DFT results

| crystal | case | method | remark | e²Qq/h (¹⁴N) [MHz] | EFG asymmetry parameter η |
|---|---|---|---|---|---|
| AlN | B–Mg complex (B_Al–Mg_Al), charge 0, spin 1/2, about Cs symmetry, nucleus: N with 1 B at 1.47 Å, 2 Al at 1.90 to 1.91 Å and 1 Mg at 2.12 Å, 3.26 Å from the atom with the most spin | HSE06 hybrid DFT | the sign means little, as η is near 1 | 1.01 | 0.95 |